formula & symmetry & method & result & measured \\
\hline
rocksalt zinc(II) selenide & - & r2SCAN+rVV10 & calculated density 6.47 g/cc; energy above the lowest-energy combination of other phases 285 meV atom⁻¹; cohesion energy 2.74 eV per atom; electronic density of states at the Fermi level N(E_F) 0.23 per eV per atom & ZnSe (F-43m): cohesive energy = 2.58 eV per atom (heats of formation); ZnSe (zincblende, F-43m): density = 5.27 g/cm³ \\
HgGeS & Pmmn & r2SCAN+rVV10 & calculated density 7.11 g/cc; energy above the lowest-energy combination of other phases 83 meV atom⁻¹; cohesion energy 2.74 eV per atom; electronic density of states at the Fermi level N(E_F) 0.05 per eV per atom & - \\
HgCdTeSe & I2₁2₁2₁ & r2SCAN+rVV10 & calculated density 6.83 g/cc; energy above the lowest-energy combination of other phases 46 meV atom⁻¹; cohesion energy 2.20 eV per atom & - \\
Ga4SnAs2S & I-42m & r2SCAN+rVV10 & calculated density 5.10 g/cc; energy above the lowest-energy combination of other phases 66 meV atom⁻¹; cohesion energy 3.43 eV per atom & - \\